Computed values

Q: What does rev-vdW-DF2 give for MoO(OH)Cl2 adsorbed on Mo(110)?
A: The shortest adsorbate-surface Mo-Mo bond length is 2.39 angstrom, the minimum adsorbate–surface Cl–Mo distance is 2.64 angstrom, the minimum adsorbate–surface O–Mo distance is 2.10 angstrom, the d(Mo–Cl) in the adsorbate is 2.57 angstrom, the maximum Mo–O bond distance in the adsorbate is 2.15 angstrom and the d(O–H) in the adsorbate is 0.97 angstrom.